Calculated properties

According to vdW-DF3-opt2, tetragonal CsIn4Cl5 [I4/m] has an electron effective mass of 0.65 m_e.
According to DFT (r2SCAN), BAl3P2Sb2 [Cm] (remark: without LO-TO splitting) has an ω_max(Γ) of 568 cm^-1.
At the hybrid DFT (HSE06) level, tetragonal Ag2WSe4 [I-42m] (remark: doubtful: it includes the strain energy of another functional's geometry) shows an enthalpy of formation of -0.3 eV per atom.
At the r2SCAN+D3(BJ) level, orthorhombic Sr2GeO4 [Ama2] (-2% biaxial strain parallel to (010)) shows a mean high-frequency relative permittivity of 3.177 and a n_∞ (orientational average) of 1.782.
According to DFT (r2SCAN), C15b MgSnCu4 has an EPC constant λ of 0.145 and an electronic mean free path ℓ at 300 K of 25.17 nm.
At the DFT (r2SCAN) level, monoclinic Cs2K3NaH4F2 [C2] (+0.5% biaxial strain parallel to (001)) shows a maximum distance from Na to its first-shell neighbors of 2.465 Å and a lattice strain Δd/d_0 of the (001) planes of -0.482 %.
At the DFT (PBEsol) level, hexagonal VIrMn [P63/mmc] shows an elastic tensor component C33 of 617.4 GPa, an elastic tensor component C44 of 125.2 GPa, a ν (Hill average) of 0.299, a longitudinal acoustic velocity (polycrystalline average) of 6.032 km/s, a S-wave velocity of the polycrystalline material of 3.231 km/s and a θ_D from elastic constants of 464.8 K.
At the PET-OMat-S (machine-learned potential) level, hexagonal NaCaLuH6 [P-6] (pressure: 5 GPa) shows a wavenumber of the lowest-lying optical phonon at the Brillouin zone centre (negative if imaginary) of 72.85 cm^-1.
According to PET-OMat-S+D3(BJ) (machine-learned potential), orthorhombic Li2AcBSe2S2 [Fmm2] has a V/N of 19 Å^3/atom.
According to hybrid DFT (HSE06), BaZn [Pm-3m] has a V/N of 35 Å^3/atom.
At the optB88-vdW level, cubic Ir2SnPb3 [Pn-3m] (sheared by +3% between the [001] and [110] axes) shows an energy difference ΔE with respect to the unstrained lattice of 1.020 meV per atom and a tangential stress of 0.445 GPa.
According to SevenNet-0 (machine-learned potential), orthorhombic Mo2PtRh [Pmm2] has a wavenumber of the lowest-lying optical phonon at the Brillouin zone centre (negative if imaginary) of 63.72 cm^-1.
At the r2SCAN+rVV10 level, orthorhombic Pd3Al [Immm] shows a V/N of 14 Å^3/atom.
According to SevenNet-l3i5 (machine-learned potential), monoclinic SrTeF6 [C2/m] (remark: doubtful) has a bulk elastic modulus of 40 GPa.
According to DFT (r2SCAN), Sr5MgSe6 [C2/m] has a mean high-frequency relative permittivity of 4.911 and a n_∞ (orientational average) of 2.216.
According to DFT (r2SCAN), tetragonal CaIrMnSi2 [I-4m2] has a wavenumber of the lowest-lying optical phonon at the Brillouin zone centre (negative if imaginary) of 161.8 cm^-1.